At the scalar-relativistic r2SCAN level, a free pair of neutral manganese and technetium atoms (lowest electronic state found, positive if the Tc end is positive) shows a dipole moment μ at an interatomic distance of 0.6 Å of 1.70 D, a dipole moment μ at an interatomic distance of 0.7 Å of -0.13 D, a dipole moment μ at an interatomic distance of 0.8 Å of 0.11 D, a dipole moment μ at an interatomic distance of 0.9 Å of 0.15 D, a dipole moment μ at an interatomic distance of 1 Å of -0.29 D and a dipole moment μ at an interatomic distance of 1.1 Å of -0.10 D.

According to rev-vdW-DF2, the band of the rock of CH3 bonded to N (the 3rd highest in wavenumber of 3 such; 4 modes per cell) at the reacting site before the step O-H* + O-Hf(C5H5)(NMe2)2* → (O)2Hf(C5H5)(NMe2)* + HNMe2 (earlier: HfCp(NMe2)3 binds at O-H and loses NMe2 as HNMe2) on amorphous SiO2 surface with 4.1 OH groups per nm² (1.5 nm² cell) (remark: not checked against measurements; one small patch, and a learned potential made the glass) has an IR intensity per cell with the field normal to the surface of 1.7 km/mol.